First-principles data

SnVS4 [Imma] by r2SCAN+rVV10 → magnetization M 0.18 μ_B/atom